Simulation summary

compound, symmetry, system, method, surface energy [J m⁻²]
Cu₂La₄O, No. 139, "(100)-oriented surface, slab thickness = 12.3 Å", DFT (r2SCAN), 0.9
RbCaF3, P4/mbm, "(101) surface, 14.5 Å film", DFT (r2SCAN), 0.7